Simulation summary

Task: estimate the hybrid DFT (HSE06) result for AlCuSSe [Cc].
Answer: calculated energy band gap 2.70 eV

Q: What does DFT (r2SCAN) give for LaMg₆Zn₄ [P6̄m2]?
A: The mass per unit volume is 4.04 g/cm3, the energy relative to competing phases is 12 meV/atom, the energy of cohesion is 2.01 eV/atom and the density of states at the Fermi level is 0.26 per eV per atom.